Compound  Symmetry  Theory  E_vac − EF [eV]
(0001)-oriented PdAcP surface  P6̄m2  r2SCAN  2.33
(110)-oriented Th₃Si₂ surface  P4/mbm  PBE  2.97
(001)-oriented GaIrLa surface  P4/nmm  r2SCAN  2.28
(112̄0)-oriented PtLi₂ surface  P6/mmm  PBE  3.52
(100)-oriented ZnIr₂Zr surface  Fm3̄m  r2SCAN  4.02
(100)-oriented CuPt surface  Pm3̄m  r2SCAN  5.00
(100)-oriented RhBa₃O surface  Pnma  r²SCAN+rVV10  2.43
(102)-oriented DyLaSi surface  Pnma  r2SCAN  2.78